{"formula": "LiCoO2", "sg": "P4/mmm, #123", "case": "(110) facet, thickness t = 6.3 Å", "xc": "DFT-PBE", "magnetic moment per atom [μ_B/atom]": 0.61}
{"formula": "CrNbSe4", "sg": "P2/m", "xc": "rev-vdW-DF2", "magnetic moment per atom [μ_B/atom]": 0.40}
{"formula": "CrOCl", "sg": "Pmmn, #59", "xc": "HSEsol", "magnetic moment per atom [μ_B/atom]": 1.00}
{"formula": "MnP", "case": "(100)-oriented film, approximately 8 Å thick, with Te on the outermost P sites", "xc": "DFT-PBE", "magnetic moment per atom [μ_B/atom]": 0.91}
{"formula": "Ni3Ag", "sg": "Pm-3m, #221", "xc": "rSCAN", "magnetic moment per atom [μ_B/atom]": 0.40}
{"formula": "FePd", "sg": "R-3m, #166", "case": "(11-20) facet, thickness t = 5.4 Å", "xc": "DFT-PBEsol", "magnetic moment per atom [μ_B/atom]": 1.66}
{"formula": "CoNiO4", "sg": "P2/m, #10", "case": "ultrathin sheet, 3-layer stack", "xc": "PBE+D3(BJ)", "magnetic moment per atom [μ_B/atom]": 0.17}
{"formula": "TiTaO4", "sg": "I41md", "case": "(110) surface, 9.5 Å film", "xc": "DFT (r2SCAN)", "magnetic moment per atom [μ_B/atom]": 0.17}
{"formula": "manganosite (MnO)", "xc": "PBE+U", "remark": "not the ground state", "magnetic moment per atom [μ_B/atom]": 2.50}
{"formula": "Fe2CoAl", "sg": "P4/mmm, #123", "xc": "DFT-PBEsol", "magnetic moment per atom [μ_B/atom]": 1.37}
{"formula": "MnFeTe2", "sg": "P-3m1", "case": "(11-20) surface, 4.1 Å film", "xc": "DFT-PBE", "magnetic moment per atom [μ_B/atom]": 1.98}
{"formula": "C40 VSi2", "case": "(0001) facet, thickness t = 10.5 Å", "xc": "DFT (LDA)", "magnetic moment per atom [μ_B/atom]": 0.08}
{"formula": "VNbO4", "sg": "Imm2, #44", "xc": "DFT (r2SCAN)", "magnetic moment per atom [μ_B/atom]": 0.33}
{"formula": "MnZnTe2", "case": "(10-10)-oriented film, approximately 11 Å thick, with Se on the outermost Te sites", "xc": "DFT-PBE", "magnetic moment per atom [μ_B/atom]": 1.23}
{"formula": "Cd2MnS3", "sg": "Imm2, #44", "xc": "DFT-PBEsol", "magnetic moment per atom [μ_B/atom]": 0.83}
{"formula": "Fe2PtNi", "sg": "Pmmm", "case": "(110) surface, 8.5 Å film", "xc": "DFT (LDA)", "magnetic moment per atom [μ_B/atom]": 1.62}